formula	system	method	remark	result
InGaZnO4 (amorphous)	O atom (bonded to 2 Ga and 1 Zn; 2.91 Å from the defect) at an O vacancy holding two H (charge +2; as one H on metal and a hydroxyl; the missing O was bonded to 3 In and 1 Ga; nearest metals In at 2.1 Å, In at 2.2 Å, Ga at 2.3 Å, In at 2.4 Å and Ga at 3.4 Å)	HSE06 on r²SCAN geometries	such values missed their lab check; a learned potential made the glass	¹⁷O quadrupole coupling constant (C_Q) 5.58 MHz
amorphous In-Ga-Zn oxide (In:Ga:Zn = 1:2:1)	O atom (bonded to 1 In, 1 Ga and 1 Zn at 1.92 to 2.05 Å), defect-free, quenched sample 3	LAK on r²SCAN geometries	such values missed their lab check; a learned potential made the glass	¹⁷O quadrupole coupling constant (C_Q) 3.75 MHz
a-In–Ga–Zn–O with cation ratio In:Ga:Zn = 2:1:1	O atom (bonded to 3 In and 1 Zn; 2.62 Å from the defect) at an O vacancy holding two H (charge 0; as two H on metals; the missing O was bonded to 3 In and 1 Zn; nearest metals In at 2.0 Å, In at 2.2 Å, In at 2.3 Å, Zn at 3.1 Å and Ga at 3.6 Å)	HSE06 on r²SCAN geometries	such values missed their lab check; a learned potential made the glass	¹⁷O quadrupole coupling constant (C_Q) -2.59 MHz
amorphous oxide of In and Zn in the atomic ratio 1:2	O atom (bonded to 3 In and 2 Zn; to 2 In and 2 Zn without the defect; 3.70 Å from the defect) at an O vacancy holding one H (charge -1; as H on metal; the missing O was bonded to 1 In and 3 Zn; nearest metals In at 1.9 Å, Zn at 1.9 Å, Zn at 2.3 Å, Zn at 2.4 Å and Zn at 3.6 Å)	HSE06 on r²SCAN geometries	such values missed their lab check; a learned potential made the glass; it may ionize in a larger cell; metals trap two of the electrons, and in HSE06 such forms are almost never as stable as charge +1	¹⁷O quadrupole coupling constant (C_Q) -1.94 MHz
amorphous In-Ga-Zn oxide (In:Ga:Zn = 2:2:1)	O atom (bonded to 2 In, 1 Ga and 1 Zn; to 1 In, 1 Ga and 1 Zn without the defect; 2.55 Å from the defect) at interstitial H (charge -1; as H on metal; nearest metals In at 1.9 Å, In at 2.0 Å, Zn at 2.5 Å, Ga at 2.7 Å and Zn at 3.1 Å)	LAK on r²SCAN geometries	such values missed their lab check; a learned potential made the glass; usually not the lowest form at this charge; includes a lasting rearrangement of the glass	¹⁷O quadrupole coupling constant (C_Q) -2.26 MHz
amorphous In-Ga-Zn oxide (In:Ga:Zn = 4:1:1)	O atom (bonded to 3 In and 1 Zn; 3.05 Å from the defect) at an O vacancy holding one H (charge -1; as H on metal; the missing O was bonded to 3 In and 1 Ga; nearest metals In at 1.6 Å, In at 1.7 Å, In at 2.5 Å, In at 3.3 Å and In at 3.4 Å)	HSE06 on r²SCAN geometries	such values missed their lab check; a learned potential made the glass; it may ionize in a larger cell; metals trap two of the electrons, and in HSE06 such forms are almost never as stable as charge +1	¹⁷O quadrupole coupling constant (C_Q) -2.70 MHz
a-In–Ga–Zn–O with cation ratio In:Ga:Zn = 1:3:2	O atom (bonded to 1 In and 2 Ga; 3.19 Å from the defect) at interstitial H (charge -1; as a hydroxyl; nearest metals Zn at 2.6 Å, In at 2.6 Å, In at 2.7 Å, Ga at 3.0 Å and Ga at 3.1 Å)	LAK on r²SCAN geometries	such values missed their lab check; a learned potential made the glass; metals trap two of the electrons, and in HSE06 such forms are almost never as stable as charge +1; the sign means little, as η is near 1	¹⁷O quadrupole coupling constant (C_Q) 2.59 MHz
amorphous In-Ga-Zn oxide (In:Ga:Zn = 5:1:6)	O atom (neighbours Ga at 1.87 Å (which has 4 O), Zn at 2.01 Å (4 O), In at 2.09 Å (5 O); 2.37 Å from the defect) at an O vacancy (charge +2; the missing O was bonded to 2 In and 1 Zn; nearest metals Zn at 2.1 Å, In at 2.4 Å, In at 2.4 Å, Zn at 3.0 Å and In at 3.3 Å)	LAK on r²SCAN geometries	such values missed their lab check; a learned potential made the glass; includes a lasting rearrangement of the glass	¹⁷O quadrupole coupling constant (C_Q) 2.28 MHz; η (EFG) 0.74
amorphous oxide of In and Zn in the atomic ratio 1:1	O atom (bonded to 2 In and 2 Zn; 3.08 Å from the defect) at an O vacancy holding two H (charge +2; as one H on metal and a hydroxyl; the missing O was bonded to 2 In and 1 Zn; nearest metals Zn at 1.9 Å, In at 2.0 Å, In at 2.3 Å, In at 3.2 Å and In at 3.4 Å)	LAK on r²SCAN geometries	such values missed their lab check; a learned potential made the glass	¹⁷O quadrupole coupling constant (C_Q) -2.81 MHz
amorphous oxide of Ga and Zn in the atomic ratio 1:2	O atom (bonded to 4 Zn; 2.99 Å from the defect) at interstitial H (charge +1; as a hydroxyl; nearest metals Ga at 2.4 Å, Zn at 2.4 Å, Zn at 2.4 Å, Zn at 2.7 Å and Zn at 2.9 Å)	r2SCAN	such values missed their lab check; a learned potential made the glass; includes a lasting rearrangement of the glass	¹⁷O quadrupole coupling constant (C_Q) 2.52 MHz; η (EFG) 0.46
a-In–Ga–Zn–O with cation ratio In:Ga:Zn = 4:2:3	O atom (bonded to 4 In; 3.27 Å from the defect) at interstitial H (charge -1; as a hydroxyl; nearest metals In at 2.3 Å, In at 2.5 Å, Zn at 2.5 Å, In at 2.6 Å and In at 2.8 Å)	r2SCAN	such values missed their lab check; a learned potential made the glass; metals trap two of the electrons, and in HSE06 such forms are almost never as stable as charge +1	¹⁷O quadrupole coupling constant (C_Q) -1.85 MHz; η (EFG) 0.29
a-In–Ga–Zn–O with cation ratio In:Ga:Zn = 5:1:3	O atom (bonded to 2 In and 1 Ga; 2.76 Å from the defect) at interstitial H (charge +1; as a hydroxyl; nearest metals Zn at 2.2 Å, Ga at 2.5 Å, In at 2.7 Å, In at 2.7 Å and In at 2.7 Å)	r2SCAN	such values missed their lab check; a learned potential made the glass; the structure isn't a minimum in HSE06	¹⁷O quadrupole coupling constant (C_Q) 5.43 MHz; η (EFG) 0.59
a-In–Ga–Zn–O with cation ratio In:Ga:Zn = 1:3:6	O atom (of a hydroxyl; neighbours Zn at 1.92 Å (which has 4 O), Zn at 2.05 Å (3 O); H at 0.982 Å; 0.98 Å from the defect) at interstitial H (charge -1; as a hydroxyl; nearest metals Zn at 2.5 Å, Zn at 2.5 Å, Zn at 2.6 Å, Zn at 2.8 Å and Zn at 3.0 Å)	LAK on r²SCAN geometries	such values missed their lab check; a learned potential made the glass; it may ionize in a larger cell; metals trap two of the electrons, and in HSE06 such forms are almost never as stable as charge +1	¹⁷O quadrupole coupling constant (C_Q) -5.50 MHz; η (EFG) 0.62
amorphous oxide of Ga and Zn in the atomic ratio 2:1	O atom (bonded to 3 Ga; 3.19 Å from the defect) at interstitial H (charge -1; as a hydroxyl; nearest metals Ga at 2.5 Å, Ga at 2.5 Å, Zn at 2.9 Å, Ga at 3.0 Å and Ga at 3.2 Å)	HSE06 on r²SCAN geometries	such values missed their lab check; a learned potential made the glass; metals trap two of the electrons, and in HSE06 such forms are almost never as stable as charge +1; includes a lasting rearrangement of the glass	¹⁷O quadrupole coupling constant (C_Q) 5.42 MHz
amorphous oxide of In and Ga in the atomic ratio 3:1	O atom (bonded to 3 In and 1 Ga at 1.91 to 2.29 Å), melt-quench model no. 4, without defects	HSE06 on r²SCAN geometries	such values missed their lab check; a learned potential made the glass; the sign means little, as η is near 1	¹⁷O quadrupole coupling constant (C_Q) -1.98 MHz
amorphous In-Ga-Zn oxide (In:Ga:Zn = 3:2:1)	O atom (bonded to 2 In and 1 Ga; 2.87 Å from the defect) at an O vacancy holding two H (charge 0; as two H on metals; the missing O was bonded to 2 In, 1 Ga and 1 Zn; nearest metals Zn at 1.9 Å, Ga at 2.1 Å, In at 2.5 Å, In at 3.1 Å and In at 3.6 Å)	HSE06 on r²SCAN geometries	such values missed their lab check; a learned potential made the glass	¹⁷O quadrupole coupling constant (C_Q) 5.36 MHz